Rb2(OH)Cl in P2_1/m was studied in G0W0 from r2SCAN, where its calculated excess of the least direct gap over the band gap by G0W0, before the exciton equals 0.05 eV.

Within r2SCAN+U, W2MoO6 (tungsten molybdenum oxide) in P4_2/mnm is found to have a net moment of 0.67 μB per atom.

Rh2Sb (rhodium antimonide) in Pnma was studied in DFT-PBE, where its net moment equals 0.00 μB per atom.

Within DFT-HSE06, Na2Ti5O8N2 in Cm is found to have a calculated band gap of 3.27 eV.

RbYSe2 in R-3m was studied in DFT-r2SCAN, where its volume equals 30.7 Å³ per atom.

Within DFT-r2SCAN, LaB2N3 in P6_3/mcm is found to have an energy of formation of -1.46 eV per atom.

Y2NiBC2 in P4/nmm was studied in DFT-r2SCAN, where its density equals 5.53 g/cm³, its energy above competing phases equals 136 meV/atom, its cohesive energy equals 6.16 eV/atom and its states at Fermi level equals 0.50 per eV per atom.

Na2GeN2 in I-42d was studied in HSEsol, where its energy of formation equals -0.17 eV per atom.

U3Rh4Ge4 (uranium rhodium germanide) in Immm was studied in DFT-r2SCAN, where its lead of parallel spins over the best other order equals -34.4 meV per magnetic atom.

Within r2SCAN+U+rVV10, Ca3MnO2(OH)5 in P-1 is found to have a net moment of 0.00 μB per atom.

Within DFT-r2SCAN, HfMn3Rh3Pd intermetallic in R3m is found to have a density of 10.43 g/cm³, a cohesive energy of 5.21 eV/atom and a states at Fermi level of 0.218 per eV per atom.

Within r2SCAN+U+rVV10, TlNiCl3 (thallium nickel chloride) in R-3m is found to have a volume of 23.0 Å³ per atom.

YV4P2 (yttrium vanadium phosphide) in P4_2/mnm was studied in DFT-r2SCAN, where its density equals 5.65 g/cm³, its cohesive energy equals 5.06 eV/atom and its states at Fermi level equals 0.559 per eV per atom.

Within r2SCAN+D4, C3H7O3Br in P1 is found to have a volume of 11.2 Å³ per atom.

Lu2CuRuO6 (lutetium copper ruthenium oxide) in P2_1/c was studied in DFT-HSE06, where its net moment equals 0.00 μB per atom.

LaFe4Al3O12 (lanthanum iron aluminum oxide) in P1 was studied in r2SCAN+U, where its shear modulus equals 115.3 GPa and its Young's modulus equals 294 GPa.